Computed values

With TASK on r²SCAN+rVV10 geometries, we obtain for 2H-MoTe2 (P63/mmc) substitutionally doped with fluorine to 2.6×10²⁰ cm⁻³ (1% of the tellurium sites) (bulk, supercell with neutral dopants, fixed undoped r2SCAN+rVV10 lattice, Wyckoff site symmetry m, spin-orbit coupling omitted) (remark: not checked against measurements; another form is close in energy, and other methods may prefer it) an energy of the conduction valley at K relative to the band edge (undoped host) of 0.026 eV, a change on doping in the energy of the conduction valley at K relative to the band edge of -0.028 eV, a depth of the valence valley at K below the valence band edge (undoped host) of 0.040 eV and a change on doping in the depth of the valence valley at K below the valence band edge of 0.008 eV.

With r²SCAN on r²SCAN+rVV10 geometries, we obtain for 2H-MoTe2 (P63/mmc) substitutionally doped with zirconium to 5.4×10²⁰ cm⁻³ (4.17% of the molybdenum sites) (layered bulk, q = 0 dopants in a periodic supercell, cell fixed at the host r2SCAN+rVV10 lattice, dopant site mm2, spin-orbit coupling not included) (remark: not checked against measurements; another form is close in energy, and other methods may prefer it; its carriers are neither clearly free nor bound) an energy of the conduction valley at K relative to the band edge (undoped host) of 0.139 eV, a change on doping in the energy of the conduction valley at K relative to the band edge of 0.020 eV and a depth of the valence valley at K below the valence band edge (undoped host) of 0.071 eV.

Calculations on 2H-MoTe2 (P63/mmc) substitutionally doped with selenium to 2.6×10²⁰ cm⁻³ (1% of the tellurium sites) (bulk layered structure, periodically repeated neutral impurities, r2SCAN+rVV10 lattice of the pure host, spin-orbit coupling not included) with r²SCAN on r²SCAN+rVV10 geometries (remark: not checked against measurements) yield an energy of the conduction valley at K relative to the band edge (undoped host) of 0.138 eV, a change on doping in the energy of the conduction valley at K relative to the band edge of -0.010 eV, a depth of the valence valley at K below the valence band edge (undoped host) of 0.071 eV and a change on doping in the depth of the valence valley at K below the valence band edge of 0.006 eV.

With r²SCAN on r²SCAN+rVV10 geometries, we obtain for 2H-MoTe2 (P63/mmc) with Ta on 4.17% of the Mo sites (5.4×10²⁰ cm⁻³) (bulk layered crystal, periodic array of neutral dopants, at the undoped r2SCAN+rVV10 lattice, no spin-orbit coupling) (remark: not checked against measurements) an energy of the conduction valley at K relative to the band edge (undoped host) of 0.139 eV, a change on doping in the energy of the conduction valley at K relative to the band edge of 0.013 eV, a depth of the valence valley at K below the valence band edge (undoped host) of 0.071 eV and a change on doping in the depth of the valence valley at K below the valence band edge of -0.037 eV.